Calculated properties

SrAcPt2Sb2 (P-3m1); PBEsol; phonon-limited electrical resistivity at 300 K in the lowest-resistivity direction 18.87 micro-ohm cm; ratio of the resistivity along the least conductive direction to that along the most conductive 58.07; phonon-limited electrical resistivity at 77 K from the Ziman formula 5.99 micro-ohm cm; temperature coefficient of the phonon-limited resistivity at 300 K 0.344 % per K; Drude scattering time τ at 300 K 14.9 fs; ħω_p (PBEsol) 3.42 eV
BaZn2Al2 (I4/mmm); PBEsol; phonon-limited electrical resistivity at 300 K in the lowest-resistivity direction 16.22 micro-ohm cm; ratio of the resistivity along the least conductive direction to that along the most conductive 1.55; line resistivity at 8 nm linewidth and 300 K (square cross-section) 30.2 micro-ohm cm
ReTc (Pmma); PBEsol; phonon-limited electrical resistivity at 300 K in the lowest-resistivity direction 11.99 micro-ohm cm; ratio of the resistivity along the least conductive direction to that along the most conductive 1.38; phonon-limited electrical resistivity at 77 K from the Ziman formula 2.25 micro-ohm cm; temperature coefficient of the phonon-limited resistivity at 300 K 0.36 % per K; Drude scattering time τ at 300 K 5.6 fs; ħω_p (PBEsol) 7.73 eV
ThNi2Si2 (I4/mmm); PBEsol; phonon-limited electrical resistivity at 300 K in the lowest-resistivity direction 11.67 micro-ohm cm; ratio of the resistivity along the least conductive direction to that along the most conductive 1.94; phonon-limited electrical resistivity at 77 K from the Ziman formula 2.72 micro-ohm cm; temperature coefficient of the phonon-limited resistivity at 300 K 0.37 % per K; Drude scattering time τ at 300 K 13.0 fs; ħω_p (PBEsol) 4.67 eV
Zr6RhBi2 (P-62m); r2SCAN; phonon-limited electrical resistivity at 300 K in the lowest-resistivity direction 25.70 micro-ohm cm; ratio of the resistivity along the least conductive direction to that along the most conductive 4.56; ρ_ph(77 K) from Ziman's formula with r2SCAN 9.74 micro-ohm cm; phonon-limited temperature coefficient of resistivity α (r2SCAN, 300 K) 0.352 % per K; Drude momentum relaxation time at T = 300 K calculated with r²SCAN 8.4 fs; Drude plasma frequency calculated with r2SCAN 3.29 eV
BaMg2Si2 (I4/mmm); PBEsol; phonon-limited electrical resistivity at 300 K in the lowest-resistivity direction 42.63 micro-ohm cm; ratio of the resistivity along the least conductive direction to that along the most conductive 1.05; phonon-limited electrical resistivity at 77 K from the Ziman formula 6.06 micro-ohm cm; temperature coefficient of the phonon-limited resistivity at 300 K 0.37 % per K; Drude scattering time τ at 300 K 17.5 fs; ħω_p (PBEsol) 2.52 eV
Ni2Po2Br (R-3m); r2SCAN; phonon-limited electrical resistivity at 300 K in the lowest-resistivity direction 18.82 micro-ohm cm; ratio of the resistivity along the least conductive direction to that along the most conductive 10.53; ρ_ph(77 K) from Ziman's formula with r2SCAN 5.52 micro-ohm cm; phonon-limited temperature coefficient of resistivity α (r2SCAN, 300 K) 0.35 % per K; Drude momentum relaxation time at T = 300 K calculated with r²SCAN 14.7 fs; Drude plasma frequency calculated with r2SCAN 3.52 eV
Pt2InSb (P-3m1); r2SCAN; phonon-limited electrical resistivity at 300 K in the lowest-resistivity direction 10.69 micro-ohm cm; ratio of the resistivity along the least conductive direction to that along the most conductive 4.77; ρ_ph(77 K) from Ziman's formula with r2SCAN 3.04 micro-ohm cm; phonon-limited temperature coefficient of resistivity α (r2SCAN, 300 K) 0.344 % per K; Drude momentum relaxation time at T = 300 K calculated with r²SCAN 9.9 fs; Drude plasma frequency calculated with r2SCAN 5.85 eV
RbRhP (P4/nmm); r2SCAN; phonon-limited electrical resistivity at 300 K in the lowest-resistivity direction 16.34 micro-ohm cm; ratio of the resistivity along the least conductive direction to that along the most conductive 16.66; ρ_ph(77 K) from Ziman's formula with r2SCAN 3.12 micro-ohm cm; phonon-limited temperature coefficient of resistivity α (r2SCAN, 300 K) 0.384 % per K; Drude momentum relaxation time at T = 300 K calculated with r²SCAN 21.8 fs; Drude plasma frequency calculated with r2SCAN 3.07 eV
Ca3PbN (Pm-3m); PBEsol; phonon-limited electrical resistivity at 300 K in the lowest-resistivity direction 58.51 micro-ohm cm; ratio of the resistivity along the least conductive direction to that along the most conductive 1.00; phonon-limited electrical resistivity at 77 K from the Ziman formula 9.65 micro-ohm cm; temperature coefficient of the phonon-limited resistivity at 300 K 0.369 % per K; Drude scattering time τ at 300 K 9.4 fs; ħω_p (PBEsol) 2.99 eV
thorium monotelluride (ThTe) (P63/mmc); PBEsol; phonon-limited electrical resistivity at 300 K in the lowest-resistivity direction 17.21 micro-ohm cm; ratio of the resistivity along the least conductive direction to that along the most conductive 2.25; phonon-limited electrical resistivity at 77 K from the Ziman formula 4.46 micro-ohm cm; temperature coefficient of the phonon-limited resistivity at 300 K 0.34 % per K; Drude scattering time τ at 300 K 18.8 fs; ħω_p (PBEsol) 3.51 eV
LiRh2Ge (Fm-3m); PBEsol; phonon-limited electrical resistivity at 300 K in the lowest-resistivity direction 3.44 micro-ohm cm; ratio of the resistivity along the least conductive direction to that along the most conductive 1.00; phonon-limited electrical resistivity at 77 K from the Ziman formula 0.47 micro-ohm cm; temperature coefficient of the phonon-limited resistivity at 300 K 0.378 % per K; Drude scattering time τ at 300 K 36.6 fs; ħω_p (PBEsol) 6.23 eV